First-principles data

Task: estimate the r2SCAN+rVV10 result for Ruddlesden–Popper Ba3O7Zr2.
Answer: volume 15.9 Å³ per atom

Q: What does PET-OMat-S (machine-learned potential) give for Nb3O8Ti in Immm, no. 71?
A: The volume is 11.9 Å³ per atom.

Q: What does r2SCAN meta-GGA give for In4TeSe2S in Fmm2 (-2% biaxial strain in the (001) plane)?
A: The volume is 28.4 Å³ per atom.

Q: What does DFT (PBE) give for CoMnO6Sn2 in R3, no. 146 (+1.5% biaxial strain in the (0001) plane) (remark: not the ground state)?
A: The largest spin moment on one atom is 4.389 μB and the mean in-plane stress, positive in tension is 4.617 GPa.

Task: estimate the SevenNet-0 (machine-learned potential) result for HfTi6N7 in C2/m.
Answer: bulk modulus 283 GPa

Experimentally, unstrained AlP (F-43m) has a zone-centre TO phonon of 54.6 meV (300 K).
Task: estimate the DFT (PBE) result for zinc-blende AlP in F-43m, no. 216 (+1.12% shear strain between [110] and [001]) (remark: without LO-TO splitting).
Answer: top optical phonon 435 cm⁻¹

Q: What does PET-MAD-S 1.6 (machine-learned potential) give for Al2GaN3 in Pm, no. 6?
A: The energy of formation is -1.32 eV per atom.

Q: What does DFT (PBE) give for a sheet of Hf2S3Te3 (+1% biaxial strain in its plane)?
A: The theoretical band gap is 0.00 eV.